Computed values

Y₆AsSe₅(010) in #12, t_film = 12.1 Å | HSE12s | density of states within about 0.2 eV of the Fermi level: 0.406 states/eV per atom
RhPt₂Al₄ in #166 | r²SCAN+SOC (remark: doubtful: it includes the strain energy of another functional's geometry) | energy of formation: -1.11 eV per atom
Li₅NBr₂(010) in #71, t_film = 6.0 Å | HISS | calculated smallest direct gap: 3.417 eV
corundum-type dititanium trioxide in #167, Pb_Ti, site fraction 1/16 | HSE (remark: doubtful: it includes the strain energy of another functional's geometry) | substitution energy: 6.18 eV